Task: estimate the r²SCAN+rVV10 result for monoclinic AgGeSb<sub>2</sub> [Pm].
Answer: density 7.05 g/cm3, decomposition energy (negative if stable) 62 meV per atom, E<sub>coh</sub> per atom 3.14 eV per atom and DOS at E<sub>F</sub> 0.16 per eV per atom

Task: estimate the r²SCAN result for orthorhombic Sn<sub>3</sub>LaSi<sub>3</sub> [Pmma].
Answer: volume 25.2 Å^3/atom

Task: estimate the r²SCAN+U result for SrFe2SiO5 [P-1].
Answer: E<sub>form</sub> -2.44 eV per atom

Q: What does r²SCAN give for the (001) surface of YCuS2 [Pnma]?
A: The γ<sub>surf</sub> is 0.56 J m-2.